First-principles data

PET-MAD-S 1.6 (machine-learned potential) run on SnGe2STe2 [Cm] finished: atomic volume = 27.6 Å³/atom
PBEsol+D3 run on CuAlTe2 (copper aluminium ditelluride) [I-42d], (110) face, d_slab = 10.8 Å finished: electron affinity (EA) = 4.12 eV
PBEsol run on InGaAl4N6 [Cm], carbon replacing nitrogen (CN) (site 1 of 6), 1 of 24 replaced finished: theoretical max. energy gap near EF = 2.001 eV, theoretical occupied-unoccupied gap = 0.201 eV
PBE run on (100) Zr3Ta2C5 surface [R-3m], d_slab = 11.2 Å finished: average nearest-neighbor distance ⟨dNN⟩ = 2.174 Å, distance between the top and bottom atomic planes of the slab = 10.38 Å, smallest interatomic separation = 2.027 Å
PBEsol run on (11-20) ordered In0.5Ga0.5As0.75Sb0.25 surface [R3m], d_slab = 8.5 Å finished: average nearest-neighbor distance ⟨dNN⟩ = 2.534 Å, distance between the top and bottom atomic planes of the slab = 7.165 Å, smallest interatomic separation = 2.428 Å
HSE06+D3(BJ)-ATM run on Sc2InN3 [P-3m1] finished: theoretical minimum vertical band gap = 3.385 eV
PBEsol run on (11-20) AlBN2 surface [R3m], d_slab = 4.3 Å finished: E_vac − E_VBM = 4.83 eV
PBEsol run on ordered Ta0.5Nb0.5As0.5P0.5 [Imm2] finished: atomic volume = 16.3 Å³/atom